Q: What does r2SCAN on r2SCAN+rVV10 geometries give for a C atom (in a molecule with no bond to the surface; bonded to H, 2 C and Pt; one of 4 alike) of intact adsorbed Pt(MeCp)Me3 on hydroxylated α-Al2O3(0001) (15.3 bridging OH/nm²) (0.73 nm⁻² coverage)?
A: The Q_Bader of C (ground state) is -0.09 e, the Bader charge on C in the core-hole state, including the charge of the hole is -1.21 e, the adsorbate Bader electron gain in the core-hole state (overstates charge transfer) is 0.05 and the initial-state ΔBE(C 1s) range across like atoms (max − min) is 0.49 eV.

Task: estimate the r2SCAN on r2SCAN+rVV10 geometries result for a C atom (in CH5OSi; bonded to 3 H and Si) of the adsorbed product of the step O-SiHMe(OEt)* + H2O → O-SiHMe(OH)* + EtOH (earlier: SiHMe(OEt)2 binds at O-H and loses OEt as EtOH) on amorphous SiO2 with a surface OH density of 4.1 nm⁻² (0.69 nm⁻² coverage) (remark: one small patch, and a learned potential made the glass; the surface is metastable, as it has a lower form; the product may have lower forms).
Answer: Q_Bader of C (ground state) -0.77 e, Bader charge on C in the core-hole state, including the charge of the hole -1.41 e and adsorbate Bader electron gain in the core-hole state (overstates charge transfer) 0.08

Q: What does r2SCAN on r2SCAN+rVV10 geometries give for a C atom (in C12H9Co2O6; bonded to O and Co; C-O 1.14 Å, C-Co 1.77 Å; one of 3 alike) of reacted dicobalt hexacarbonyl tert-butylacetylene (split into C12H9Co2O6 (on N and Si) and H (on N)) on pristine (0001) facet of β-phase Si3N4 (0.67 nm⁻² coverage) (remark: the surface is metastable, as it has a lower form; other products may be lower; less sure, as electrons probably drifted into a level that the hole pulls down)?
A: The Bader charge on C in the core-hole state, including the charge of the hole is 0.42 e and the adsorbate Bader electron gain in the core-hole state (overstates charge transfer) is 0.27.

Task: estimate the r2SCAN on r2SCAN+rVV10 geometries result for a C atom (bonded to 3 F and C; C-F 1.32 to 1.38 Å, C-C 1.56 Å) of intact adsorbed hexafluoroacetylacetone (enol) on hydroxylated monoclinic HfO2(001), with 7.6 bridging OH per nm² (coverage 0.95 per nm²) (remark: at best metastable, as a reacted form is lower).
Answer: Q_Bader of C (ground state) 1.84 e, Bader charge on C in the core-hole state, including the charge of the hole 0.92 e and adsorbate Bader electron gain in the core-hole state (overstates charge transfer) 0.20

Q: What does r2SCAN on r2SCAN+rVV10 geometries give for a C atom (in a molecule with no bond to the surface; bonded to H, N and 2 C; one of 2 alike) of intact adsorbed SiH3(NiPr2) on clean Ir(111) (0.98 nm⁻² coverage) (remark: at best metastable, as a reacted form is lower)?
A: The Q_Bader of C (ground state) is 0.41 e, the Bader charge on C in the core-hole state, including the charge of the hole is -0.71 e and the adsorbate Bader electron gain in the core-hole state (overstates charge transfer) is 0.32.

Task: estimate the r2SCAN on r2SCAN+rVV10 geometries result for a C atom (in C8H24N4Ta; bonded to 3 H and N; one of 8 alike) of the adsorbed product of the step O-H* + Ta(NMe2)5 → O-Ta(NMe2)4* + HNMe2 on hydroxylated wurtzite ZnO(10-10) with 3.0 terminal OH, 3.0 bridging OH and 3.0 H2O per nm² (0.75 nm⁻² coverage) (remark: the product may have lower forms).
Answer: Q_Bader of C (ground state) 0.39 e, Bader charge on C in the core-hole state, including the charge of the hole -0.75 e, adsorbate Bader electron gain in the core-hole state (overstates charge transfer) 0.10 and initial-state ΔBE(C 1s) range across like atoms (max − min) 0.33 eV

Q: What does r2SCAN on r2SCAN+rVV10 geometries give for a C atom (in C9H21O3Ti; bonded to 3 H and C; one of 6 alike) of the adsorbed product of the step Ti(OiPr)4 → Ti(OiPr)3* + OiPr* on clean TiN(100) (0.86 nm⁻² coverage) (remark: not fully relaxed in its magnetic state; the product may have lower forms)?
A: The Q_Bader of C (ground state) is 0.01 e and the initial-state ΔBE(C 1s) range across like atoms (max − min) is 0.53 eV.

Task: estimate the r2SCAN on r2SCAN+rVV10 geometries result for a C atom (in C5O5W; bonded to O and W, and to Pt of the surface; one of 3 alike) of the adsorbed product of the step W(CO)6 → W(CO)5* + CO* on clean Pt(111) (0.94 nm⁻² coverage) (remark: the program warned about the relaxation's electronic state; the product may have lower forms).
Answer: Q_Bader of C (ground state) 0.80 e, Bader charge on C in the core-hole state, including the charge of the hole 0.16 e, adsorbate Bader electron gain in the core-hole state (overstates charge transfer) 0.99 and initial-state ΔBE(C 1s) range across like atoms (max − min) 0.20 eV

Q: What does r2SCAN on r2SCAN+rVV10 geometries give for a C atom (in C4H9O; bonded to 3 H and C; one of 3 alike) of reacted tBuOH (split into C4H9O (on Zr) and H (on O)) on ZrO2(-111) (monoclinic, clean surface) (0.75 nm⁻² coverage) (remark: other products may be lower)?
A: The Q_Bader of C (ground state) is -0.03 e, the Bader charge on C in the core-hole state, including the charge of the hole is -1.12 e, the adsorbate Bader electron gain in the core-hole state (overstates charge transfer) is 0.12 and the initial-state ΔBE(C 1s) range across like atoms (max − min) is 0.11 eV.

Q: What does r2SCAN on r2SCAN+rVV10 geometries give for a C atom (in C5H2F5O2; bonded to 3 F and C) of reacted hexafluoroacetylacetone (enol) (split into C5H2F5O2 (on Al and N) and F (on Al)) on clean AlN(10-10) (1.08 nm⁻² coverage) (remark: other products may be lower)?
A: The Q_Bader of C (ground state) is 1.75 e.